Computed values

the reaction Ru(MeCp)2* → Ru(cyclo[C(CH2)CHCHCHCH])(MeCp)* + H* on Ru(0001)
functional: rev-vdW-DF2
C–H distance in the transition state, breaking bond: 1.44 angstrom
modulus of the imaginary harmonic frequency of the transition structure on a rigid slab: 850 1/cm
net Bader charge on the adsorbate in the activated complex: -0.04 e
zero-point energy correction to the forward activation energy: -0.14 eV

hydrolytic cleavage of Si–H by liquid water in the SiH(GeH₃)F–H cluster representing SiGe, extra explicit H2O: 3, medium: pure water, mechanism: associative
functional: DLPNO-CCSD(T)/CBS//B3LYP-D4 plus ωB97M-V/SMD solvation
remark: this method missed its lab check
Gibbs free energy of activation ΔG‡ at 25 °C for the greatest climb from the reactants or any previously reached minimum: 86.8 kJ mol⁻¹
base-10 logarithm of the per-bond Eyring rate (s⁻¹) in neat water at 25 °C: -2.4